Calculated properties

Formula; Symmetry; Case; Theory; Remark; Result
Ru2Co3Ni2; Cm, monoclinic; -; DFT (PBEsol); -; "near-Fermi-level density of states (DOS, window half-width ≈ 0.2 eV) 1.377 states/eV per atom; electron spin polarization in an energy window around E_F -15.39 %; maximum site-projected spin moment 1.253 μ_B"
RhNi4; I4/mmm; -; HSE12s; doubtful: the run may have ended in a false, metastable or unconverged electronic or spin state; "near-Fermi-level density of states (DOS, window half-width ≈ 0.2 eV) 0.392 states/eV per atom; electron spin polarization in an energy window around E_F -43.43 %; maximum site-projected spin moment 1.294 μ_B"
Ti5ZnGa2; I4/mmm, tetragonal; (100) facet, 7.9-Å-thick slab; hybrid DFT (HSE06); -; near-Fermi-level density of states (DOS, window half-width ≈ 0.2 eV) 0.665 states/eV per atom
RuNi4; I4/m, tetragonal; -; BLYP; -; near-Fermi-level density of states (DOS, window half-width ≈ 0.2 eV) 1.534 states/eV per atom
Zr2PdSi2; Immm, orthorhombic; -; HISS; -; near-Fermi-level density of states (DOS, window half-width ≈ 0.2 eV) 0.415 states/eV per atom
CrAl2; -; thin (001)-oriented layer, approximately 12 Å thick, with Mg on the outermost Al sites; DFT (r2SCAN); -; "near-Fermi-level density of states (DOS, window half-width ≈ 0.2 eV) 0.464 states/eV per atom; electron spin polarization in an energy window around E_F -4.76 %; maximum site-projected spin moment 3.546 μ_B"
PdAuSb2; -; (10-10) film, about 15 Å thick, with As for the outermost Sb; optB86b-vdW; -; near-Fermi-level density of states (DOS, window half-width ≈ 0.2 eV) 0.466 states/eV per atom
Ba3Ge4; Immm, orthorhombic; (100) facet, 4.2-Å-thick slab; DFT (r2SCAN); -; near-Fermi-level density of states (DOS, window half-width ≈ 0.2 eV) 0.951 states/eV per atom
W2MoSiC4; P3m1, trigonal; (11-20) facet, 6.2-Å-thick slab; mTASK; doubtful: the cells may differ in a second way, such as a distortion that only some of them made, so their differences needn't come from the stated change; near-Fermi-level density of states (DOS, window half-width ≈ 0.2 eV) 0.252 states/eV per atom
ordered Tl2S0.5Se0.5; C2/m, monoclinic; -; vdW-DF2; -; near-Fermi-level density of states (DOS, window half-width ≈ 0.2 eV) 0.062 states/eV per atom
Mg3HfPd4; P4/mmm, tetragonal; (110) facet, 9.2-Å-thick slab; DFT (r2SCAN); -; near-Fermi-level density of states (DOS, window half-width ≈ 0.2 eV) 0.467 states/eV per atom
YCuBi2; P4/nmm, tetragonal; (100) facet, 6.7-Å-thick slab; r2SCAN+D3(BJ); -; near-Fermi-level density of states (DOS, window half-width ≈ 0.2 eV) 0.488 states/eV per atom
Ni4S; -; (001) film, about 10 Å thick; DFT (PBEsol); -; near-Fermi-level density of states (DOS, window half-width ≈ 0.2 eV) 1.230 states/eV per atom
Mg2Pd4Sn3; C2/m; (110) surface, 7.8 Å film; DFT (PBEsol); -; near-Fermi-level density of states (DOS, window half-width ≈ 0.2 eV) 0.427 states/eV per atom
Mg3Pd3Ga2; Cmcm, orthorhombic; (010) facet, 9.9-Å-thick slab; DFT (r2SCAN); -; near-Fermi-level density of states (DOS, window half-width ≈ 0.2 eV) 0.333 states/eV per atom
Zr2TaTe6; C2/m, monoclinic; -; DFT (LDA); -; near-Fermi-level density of states (DOS, window half-width ≈ 0.2 eV) 0.487 states/eV per atom